Crystal; Case; Method; Remark; Result
gaseous MgHCp; -; ωB97X-D3(BJ); -; dipole moment μ 1.38 D
gaseous Mo(C2Me2)(CO)5; name: (2-butyne)pentacarbonylmolybdenum; ωB97M-V without VV10//ωB97X-D3(BJ); -; μ 4.30 D
gaseous CoH(CH3)(CO)3; -; ωB97X-D3(BJ); a species has a lower, rearranged form; dipole moment μ 1.14 D
gaseous Rh(cyclo[C(CH2CH2)CHCHCHCH])(CO)2; -; ωB97X-D3(BJ); -; dipole moment μ 2.63 D
gaseous Mg(OH)(hfac); name: (hexafluoroacetylacetonato)(hydroxo)magnesium; ωB97M-V without VV10//ωB97X-D3(BJ); -; μ 0.93 D
gaseous ScH3; -; ωB97X-D3(BJ); -; dipole moment μ 0.05 D
gaseous Li2(C11H26N3)2 (C11H26N3 has SMILES CN(C)CCN(C)CC[N-]C(C)(C)C); of the crystal in space group P21/c, Z = 4 (primitive cell), ordered model of a disordered structure; rev-vdW-DF2; -; "dipole moment μ 0.57 D; mean d(Li···Li), bridged 2.414 Å; average Li-N bond distance 2.066 Å"
gaseous SiF3NHC(CH3)3; -; ωB97X-D3(BJ); -; dipole moment μ 3.30 D